PdNb2S3Se3 (Cm, no. 8), ultrathin sheet, 2 ML / PBE / density of states within about 0.2 eV of the Fermi level: 0.170 states/eV per atom